DFT results

Q: What does DD-r2SCAN give for As on Hf's site in monoclinic HfO2 (space group P21/c) (net spin 0 μB at charge +1 and 1 μB at charge 0) (remark: one charge is never the lowest (negative U); such values missed their lab check)?
A: The vertical optical emission energy, conduction band to defect, charge +1 before capture is 0.96 eV and the vertical excitation energy from the defect level to the CBM, initial charge state 0 is 5.54 eV.

Q: What does DFT-r2SCAN give for a Pt_Ga center in monoclinic InGaZnO4 (space group P2/m, No. 10) (ordered cations, spin moment of 0 μB in the +1 charge state and 1 μB in the 0 charge state) (remark: a lower electronic state was found; such energies were too low in their lab check)?
A: The vertical optical emission energy, conduction band to defect, charge +1 before capture is 0.31 eV and the Franck-Condon photoionization energy for hole release from charge +1 is 1.48 eV.

Q: What does HISS give for a Pt_Ga center in wurtzite GaN (space group P6_3mc, No. 186) (spin-polarized, total moment 2 μB at charge state +1 and 3 μB at charge state 0) (remark: such values missed their lab check)?
A: The vertical optical emission energy, conduction band to defect, charge +1 before capture is 2.23 eV, the vertical excitation energy from the defect level to the CBM, initial charge state 0 is 3.47 eV, the vertical PL energy, valence band hole captured by the defect at q = 0 is 0.59 eV and the Franck-Condon photoionization energy for hole release from charge +1 is 1.82 eV.

Q: What does HISS give for a Te_O center in beta-Ga2O3 (space group C2/m, No. 12) (on O bonded to 3 Ga at 1.91 Å on average, magnetization 0 μB per cell at charge +4 and 1 μB per cell at charge +3) (remark: the same atoms are lower as another defect; a lower electronic state was found; one charge is never the lowest (negative U); an unsure charge correction; the host also self-traps holes; such values missed their lab check)?
A: The vertical PL energy, valence band hole captured by the defect at q = +3 is 0.44 eV.